{"formula": "NbPd4", "sg": "I4/m, no. 87", "case": "(001)-plane biaxial strain: -1.5%", "xc": "PET-OMat-S (machine-learned potential)", "remark": "without LO-TO splitting", "ω_max(Γ) [cm^-1]": 195}